Calculated properties

| Compound | Theory | Remark | Result |
|---|---|---|---|
| R-3m MoB2(01-12) on Fm-3m Rb2SnCl6(111) | r2SCAN+rVV10 | - | minimum atom–atom distance between film and substrate 1.92 angstrom; dipole-induced potential shift at the interface 0.09 eV |
| BaSrTi₂O₆ (110) [I4mm] [perovskite (100)] covered by ZnSb (100) [Pbca] | r2SCAN+rVV10 | - | separation work 0.37 J m⁻²; minimum atom–atom distance between film and substrate 3.00 angstrom; dipole-induced potential shift at the interface -0.48 eV |
| amorphous Si₃N₄ on top of AlGaAs₂ | r2SCAN | a learned potential made the glass; this method failed its lab check | gate dielectric density 2.773 g cm⁻³; ion-clamped dielectric constant of the insulator 3.871 |
| Ca₃GeO (121) [Imma] covered by MgS (100) [Fm3̄m] | r2SCAN+rVV10 | - | separation work 0.62 J m⁻²; minimum atom–atom distance between film and substrate 2.65 angstrom; dipole-induced potential shift at the interface 0.49 eV |
| Si₃Ge (110) [P4̄m2] [diamond structure (100)] on an Y₃TaO₇ (010) [C222₁] substrate | r2SCAN+rVV10 with HSE06 band edges | - | barrier height for holes going from Si₃Ge to Y₃TaO₇ 3.02 eV; barrier height for electrons going from Y₃TaO₇ to Si₃Ge -1.22 eV |
| interface between crystalline Os₃W and amorphous ZrO₂, with 2 interfacial O atoms per nm² | r2SCAN | a learned potential made the glass | Φm of the separated electrode 5.336 eV; unrelaxed work of adhesion 2.278 J m⁻² |
| GeTe (112̄0) [R3m] on a Te (101̄0) [P3₁21] substrate | r2SCAN+rVV10 with HSE06 band edges | - | barrier height for holes going from GeTe to Te 0.46 eV; barrier height for electrons going from Te to GeTe 0.75 eV |
| MgY on AlN(10-10) | r2SCAN | - | interfacial energy γ 0.66 J m⁻² |
| amorphous Ti0.9La0.1O1.95 on 4H-SiC | r2SCAN with hybrid band edges | a learned potential made the glass | barrier height for holes going from 4H-SiC to Ti₀.₉La₀.₁O₁.₉₅ 2.029 eV |
| bilayer NiBr2 | r2SCAN+rVV10 | this method failed a lab check: normal stiffness | normal stiffness Kn 47.0 GPa/nm |
| amorphous B0.6Sc0.4O1.5 on monolayer WSe2 | dielectric-dependent PBE0 | a learned potential made the glass; this method failed its lab check | theoretical insulator band gap 7.759 eV |
| film of Mg (0001) on baddeleyite-type ZrO₂ (1̄11) | r2SCAN+rVV10 | - | separation between the metal and substrate slabs 1.53 angstrom |